## NbW₂SnS₈ (P6̄m2), neutral tin-on-sulfur antisite defect (site 1 of 4), 36-atom simulation cell, with respect to the elemental phases
r2SCAN+rVV10 results
formation enthalpy: 3.13 eV

## GeSiS₂Se₂ (C2), neutral vacancy on the silicon sublattice, 30-atom simulation cell, with respect to the elemental phases
PET-OMAD-S (machine-learned potential) results
formation enthalpy: 3.32 eV

## HfZrS₂Te₂ (P3m1), neutral vacancy on the hafnium sublattice, 24-atom simulation cell, with respect to the elemental phases
PBE+D3(BJ) results
formation enthalpy: 4.74 eV

## In₂AsP (P4̄m2), neutral vacancy on the indium sublattice, 32-atom simulation cell, with respect to the elemental phases
PET-OMat-S (machine-learned potential) results
formation enthalpy: 3.49 eV

## In2GaP3 (P3m1), neutral Ga vacancy, 24-atom cell, from the pure elements
DFT-LDA results
remark: doubtful: it includes the strain energy of another functional's geometry
formation enthalpy: 4.12 eV

## HgZnTe₂ (P3m1), neutral vacancy on the mercury sublattice, 36-atom simulation cell, with respect to the elemental phases
DFT (PBEsol) results
formation enthalpy: 1.18 eV

## WMoSe₂Te₂ (P6̄m2), neutral tellurium-on-selenium antisite defect, 24-atom simulation cell, with respect to the elemental phases
DFT (PBEsol) results
remark: doubtful: it includes the strain energy of another functional's geometry
formation enthalpy: 0.49 eV

## HfPtSi (Pnma), neutral vacancy on the hafnium sublattice, 24-atom simulation cell, with respect to the elemental phases
PET-MAD-S 1.6+D3(BJ) (machine-learned potential) results
formation enthalpy: 3.79 eV

## φ-AgIn₂, neutral vacancy on the silver sublattice, in the silver-rich limit, using a cell of 24 atoms
DFT (PBE) results
formation enthalpy: 0.30 eV

## TiVO₄ (Cmmm), neutral vacancy on the oxygen sublattice (next to 2 Ti and 1 V), 24-atom simulation cell, with respect to the elemental phases
DFT (PBEsol) results
formation enthalpy: 4.29 eV

## Al₃In (R3̄m), neutral vacancy on the aluminum sublattice, In-rich chemical potentials, 36 atoms per supercell, biaxial ε∥ = -1.5% in (111)
DFT (PBE) results
remark: doubtful
formation enthalpy: 0.10 eV

## LiF (Fm-3m), neutral Li interstitial, 54-atom cell, Li-rich
r2SCAN meta-GGA results
remark: doubtful: it includes the strain energy of another functional's geometry
formation enthalpy: 5.79 eV

## LaYO₃ (C2/m), neutral yttrium-on-lanthanum antisite defect, 30-atom simulation cell, with respect to the elemental phases
DFT (PBEsol) results
formation enthalpy: -0.41 eV

## SnSi₂ (P3m1), neutral vacancy on the silicon sublattice (next to 1 Si and 3 Sn), in the tin-rich limit, using a cell of 24 atoms
r2SCAN meta-GGA results
remark: doubtful: it includes the strain energy of another functional's geometry
formation enthalpy: 2.04 eV

## NiCo3Si8 (Cmmm), neutral Si vacancy (next to 4 Co), 24-atom cell, from the pure elements
DFT (PBEsol) results
formation enthalpy: 2.73 eV

## Cd₄S₃Se (Pmm2), neutral vacancy on the selenium sublattice, 32-atom simulation cell, with respect to the elemental phases
PET-OMat-S (machine-learned potential) results
formation enthalpy: 2.59 eV

## beta-SiC, neutral lithium interstitial, in the silicon-rich limit, using a cell of 54 atoms
PET-OMat-S (machine-learned potential) results
formation enthalpy: 1.01 eV

## Al₆PN₂As₃ (P31m), neutral phosphorus-on-nitrogen antisite defect, 36-atom simulation cell, with respect to the elemental phases
r2SCAN meta-GGA results
formation enthalpy: 0.60 eV

## GaAl₂N₃ (P3m1), neutral vacancy on the nitrogen sublattice (next to 4 Al), 24-atom supercell under +2% (0001) biaxial strain ({111} of the parent cubic lattice), pure-element chemical potentials
PET-OMat-S (machine-learned potential) results
formation enthalpy: 4.54 eV

## B1 HfN, neutral vacancy on the hafnium sublattice, in the hafnium-rich limit, using a cell of 32 atoms
DFT (PBE) results
remark: doubtful: it includes the strain energy of another functional's geometry
formation enthalpy: 1.93 eV

## Hf2ZrCN2 (P3m1), neutral Zr vacancy, 24-atom cell, from the pure elements
BLYP results
remark: doubtful: it includes the strain energy of another functional's geometry
formation enthalpy: 3.16 eV

## GaP, neutral native gallium interstitial, in the gallium-rich limit, using a cell of 32 atoms
DFT (PBEsol) results
formation enthalpy: 3.70 eV

## Nb (Im-3m), neutral Nb vacancy, 32-atom cell, from the pure elements
r2SCAN meta-GGA results
remark: doubtful
formation enthalpy: 2.57 eV
experiment: Nb (bcc, Im-3m): vacancy formation energy = 2.65 eV

## WMoCSi (P3m1), neutral vacancy on the silicon sublattice, 36-atom simulation cell, with respect to the elemental phases
DFT (PBEsol) results
formation enthalpy: 1.70 eV

## SnGeO2 (P4/nmm), neutral Ge-on-Sn antisite, 32-atom cell, from the pure elements
r2SCAN meta-GGA results
remark: doubtful: it includes the strain energy of another functional's geometry
formation enthalpy: 0.65 eV

## SiO2 (Fddd), neutral Si vacancy, 36-atom cell, Si-rich
r2SCAN meta-GGA results
remark: doubtful: it includes the strain energy of another functional's geometry
formation enthalpy: 17.20 eV

## Ge₃Si₃N₈ (R3), neutral native silicon interstitial, 28-atom simulation cell, with respect to the elemental phases
DFT (PBEsol) results
remark: doubtful: it includes the strain energy of another functional's geometry
formation enthalpy: 7.23 eV

## Ru₂B₃ (P6₃/mmc), neutral hydrogen interstitial, in the ruthenium-rich limit, using a cell of 40 atoms
DFT (PBE) results
formation enthalpy: 1.29 eV

## Ge₂SiC (P4̄m2), neutral silicon-on-carbon antisite defect, 32-atom simulation cell, with respect to the elemental phases
r2SCAN meta-GGA results
formation enthalpy: -1.65 eV

## HgZnSSe (P3m1), neutral Zn vacancy (next to 3 S and 1 Se), 32-atom cell, from the pure elements
DFT (PBE) results
remark: doubtful: it includes the strain energy of another functional's geometry
formation enthalpy: 2.97 eV

## In₃Al₂GaN₆ (Cm), neutral aluminum-on-indium antisite defect (site 1 of 2), 36-atom simulation cell, with respect to the elemental phases
r2SCAN meta-GGA results
remark: doubtful: it includes the strain energy of another functional's geometry
formation enthalpy: -3.33 eV

## HfZr₃O₈ (I4̄2m), neutral hafnium-on-zirconium antisite defect (site 2 of 2), 24-atom simulation cell, with respect to the elemental phases
SevenNet-l3i5 (machine-learned potential) results
formation enthalpy: -0.57 eV